Crystal & Symmetry & Case & Theory & Remark & Result \\
\hline
monoclinic TaMo$_{5}$ & No. 10 & +1.5% strain applied along the [010] axis & SevenNet-l3i5 (machine-learned potential) & - & energy relative to the unstrained cell 1.565 meV/atom; uniaxial stress, positive in tension 2.055 GPa \\
cubic Cs$_{2}$SiF$_{6}$ & No. 225 & +1% strain applied along the [111] axis & r²SCAN+D3(BJ) & - & energy relative to the unstrained cell 0.126 meV/atom; uniaxial stress, positive in tension 0.202 GPa \\
Bi$_{2}$SbAsSe$_{3}$Te$_{3}$ & - & two-dimensional crystal, under an in-plane biaxial strain of -1% & DFT (PBEsol) & - & energy relative to the unstrained cell 1.544 meV/atom; mean in-plane stress, positive in tension -0.868 N/m \\
VCrCl$_{6}$ & - & two-dimensional crystal, +1% in-plane uniaxial strain perpendicular to the shortest lattice vector & DFT (PBE) & doubtful: the cells may differ in a second way, such as a distortion that only some of them made, so their differences needn't come from the stated change & energy relative to the unstrained cell -3.470 meV/atom; uniaxial stress, positive in tension 0.399 N/m \\
monoclinic TiMo & No. 12 & +1.5% strain applied along the [001] axis & EAM (force field) & - & energy relative to the unstrained cell 1.368 meV/atom; uniaxial stress, positive in tension 1.689 GPa \\
tetragonal Si$_{5}$C$_{3}$Ge$_{2}$ & No. 119 & +1.6% (001) biaxial strain, out-of-plane dimension fixed & SevenNet-l3i5 (machine-learned potential) & doubtful: it relaxed to a cell whose proportions differ from the given one's by over 8% & energy relative to the unstrained cell 5.072 meV/atom; mean in-plane stress, positive in tension 3.448 GPa \\
HfPtS4 & P2/m & -1.5% biaxial strain in the (100) plane & CHGNet 0.3.0+D3(BJ) (machine-learned potential) & doubtful: it relaxed to a cell whose proportions differ from the given one's by over 8% & energy relative to the unstrained cell 2.530 meV/atom; mean in-plane stress, positive in tension -1.555 GPa \\
orthorhombic Fe$_{2}$PtPd$_{3}$Ni$_{2}$ & No. 25 & +0.8% (001) biaxial strain & SevenNet-l3i5 (machine-learned potential) & - & energy relative to the unstrained cell 1.183 meV/atom; mean in-plane stress, positive in tension 1.693 GPa \\
tetragonal KNaAl$_{2}$Te$_{4}$ & No. 97 & uniaxial ε_[001] = +3%, ε$_{⊥}$ = 0 & vdW-DF-cx & - & energy relative to the unstrained cell 6.297 meV/atom; uniaxial stress, positive in tension 2.082 GPa \\
monoclinic HfTa$_{3}$C$_{4}$ & No. 12 & -2% (100) biaxial strain & PET-OMat-S (machine-learned potential) & - & energy relative to the unstrained cell 15.68 meV/atom; mean in-plane stress, positive in tension -11.34 GPa \\
rhombohedral ZrMoN$_{2}$ & No. 166 & -0.75% (10$\bar{1}$0) biaxial strain & DFT (PBE) & doubtful & energy relative to the unstrained cell 1.584 meV/atom \\
hexagonal CaHgGeSb$_{2}$ & No. 187 & -2.4% (0001) biaxial strain, out-of-plane dimension fixed & PET-OMAD-S (machine-learned potential) & - & energy relative to the unstrained cell 12.82 meV/atom; mean in-plane stress, positive in tension -3.110 GPa \\
ZrS$_{2}$ & - & two-dimensional crystal, +2.4% in-plane uniaxial strain perpendicular to the shortest lattice vector & DFT-LDA & - & energy relative to the unstrained cell 5.273 meV/atom; uniaxial stress, positive in tension 1.866 N/m \\
rhombohedral Hf$_{2}$CSi & No. 166 & +2% (0001) biaxial strain & SevenNet-0 (machine-learned potential) & - & energy relative to the unstrained cell 8.532 meV/atom; mean in-plane stress, positive in tension 4.246 GPa \\
tetragonal KLaHf$_{2}$O$_{6}$ & No. 121 & uniaxial ε_[001] = +3%, ε$_{⊥}$ = 0 & vdW-DF & - & energy relative to the unstrained cell 10.65 meV/atom; uniaxial stress, positive in tension 7.875 GPa \\
rhombohedral In$_{2}$PAs & No. 160 & +1.5% (0001) biaxial strain & PET-OMat-S (machine-learned potential) & - & energy relative to the unstrained cell 4.616 meV/atom; mean in-plane stress, positive in tension 1.679 GPa \\
trigonal Ga$_{2}$AlAs$_{2}$Sb & No. 156 & +1% strain applied along the [11$\bar{2}$0] axis & DFT-LDA & - & energy relative to the unstrained cell 0.679 meV/atom; uniaxial stress, positive in tension 0.948 GPa \\
hcp Mg & P63/mmc & -3.6% biaxial strain in the (11-20) plane, other dimensions held & MEAM (force field) & - & energy relative to the unstrained cell 18.04 meV/atom; mean in-plane stress, positive in tension -3.764 GPa \\
monoclinic YTaO$_{4}$ & No. 4 & +2% (001) biaxial strain & DFT (PBEsol) & doubtful & energy relative to the unstrained cell 9.880 meV/atom \\
tetragonal Pb$_{5}$STe$_{4}$ & No. 139 & uniaxial ε_[100] = +3%, ε$_{⊥}$ = 0 & PET-OMAD-S (machine-learned potential) & - & energy relative to the unstrained cell 5.866 meV/atom; uniaxial stress, positive in tension 1.913 GPa \\
Sc2InAl3Mg3O12 & Cm & +1.5% biaxial strain in the (001) plane, other dimensions held & r2SCAN meta-GGA & - & energy relative to the unstrained cell 5.704 meV/atom; mean in-plane stress, positive in tension 5.832 GPa \\
tetragonal PbSnO$_{3}$ & No. 87 & -1% (001) biaxial strain & DFT (PBEsol) & - & energy relative to the unstrained cell 0.834 meV/atom; mean in-plane stress, positive in tension -0.538 GPa \\
rhombohedral MoIr & No. 166 & +4.5% (0001) biaxial strain, out-of-plane dimension fixed & SevenNet-0 (machine-learned potential) & - & energy relative to the unstrained cell 114.9 meV/atom; mean in-plane stress, positive in tension 24.15 GPa \\
Mo2SSe3 & - & sheet, +3% uniaxial strain along a shortest lattice vector, other dimensions held & DFT (PBE) & - & energy relative to the unstrained cell 9.248 meV/atom; uniaxial stress, positive in tension 3.022 N/m \\
orthorhombic WMo & No. 65 & +1% (010) biaxial strain & EAM (force field) & - & energy relative to the unstrained cell 4.919 meV/atom; mean in-plane stress, positive in tension 4.879 GPa \\
trigonal Nb$_{2}$C & No. 164 & -1.5% strain applied along the [11$\bar{2}$0] axis & PET-OMAD-S (machine-learned potential) & - & energy relative to the unstrained cell 2.715 meV/atom; uniaxial stress, positive in tension -3.841 GPa \\
tetragonal Ga$_{2}$NAs & No. 115 & shear strain of +1.5% between the [001] and [110] directions & DFT (PBE) & - & energy relative to the unstrained cell 0.779 meV/atom; shear stress 0.986 GPa \\
monoclinic SrCaNi$_{4}$As$_{4}$ & No. 12 & uniaxial ε_[100] = +3%, ε$_{⊥}$ = 0 & SevenNet-0 (machine-learned potential) & - & energy relative to the unstrained cell 4.306 meV/atom; uniaxial stress, positive in tension 2.358 GPa \\
trigonal AuCuSn$_{2}$ & No. 164 & -1.5% strain applied along the [1$\bar{1}$00] axis & PET-MAD-S 1.6 (machine-learned potential) & - & energy relative to the unstrained cell 0.885 meV/atom; uniaxial stress, positive in tension -0.887 GPa \\
In2GaP3 & Imm2 & +2.25% shear strain between [010] and [100] & PET-MAD-S 1.6 (machine-learned potential) & - & energy relative to the unstrained cell 0.923 meV/atom; shear stress 0.538 GPa \\
tetragonal K$_{2}$PdCl$_{4}$ & No. 123 & +1.5% (001) biaxial strain & DFT (PBEsol) & - & energy relative to the unstrained cell 0.931 meV/atom; mean in-plane stress, positive in tension 0.428 GPa \\
rhombohedral GaAlPSb & No. 160 & +3% (10$\bar{1}$0) biaxial strain, out-of-plane dimension fixed & PET-OMat-S (machine-learned potential) & - & energy relative to the unstrained cell 18.54 meV/atom; mean in-plane stress, positive in tension 3.713 GPa \\